Calculated properties

According to mBEEF, GdMoN3 (gadolinium molybdenum nitride) in Cmcm, #63 has a net magnetic moment μ of 1.40 Bohr magnetons per atom.